Simulation summary

With r²SCAN+rVV10, we obtain for Rb$_{5}$AuAs$_{2}$ [P6$_{3}$/mmc] an energy of formation of -0.52 eV per atom.
Calculations on Au$_{2}$RhIn [P4/mmm] with r2SCAN yield an energy of formation of -0.24 eV per atom.
With r²SCAN+U, we obtain for CaBiMnO₅ (calcium bismuth manganese oxide) [P2₁/c] an energy of formation of -1.95 eV per atom.
With r²SCAN+rVV10, we obtain for BaScTe$_{3}$ [Pnma] an energy of formation of -1.51 eV per atom.
Calculations on CuAl$_{5}$Se$_{8}$ [F$\bar{4}$3m] with r2SCAN yield an energy of formation of -0.91 eV per atom.
With r²SCAN+rVV10, we obtain for IrTe$_{3}$ [P2$_{1}$/c] an energy of formation of -0.28 eV per atom.
With r2SCAN, we obtain for Ni2RuGa3 [P4/mmm] an energy of formation of -0.37 eV per atom.
With r2SCAN, we obtain for Zr3Ni4Ge2 [P-62m] an energy of formation of -0.65 eV per atom.
Calculations on Ti$_{5}$TaAl$_{4}$ [P4/mmm] with r2SCAN yield an energy of formation of -0.30 eV per atom.
With r²SCAN+rVV10, we obtain for Sm$_{3}$Au$_{3}$Bi$_{4}$ [I$\bar{4}$3d] an energy of formation of -0.84 eV per atom.
With r2SCAN, we obtain for ScMgIrSn [F$\bar{4}$3m] an energy of formation of -0.60 eV per atom.
With r2SCAN, we obtain for Ru$_{7}$IrO$_{16}$ [Immm] an energy of formation of -1.17 eV per atom.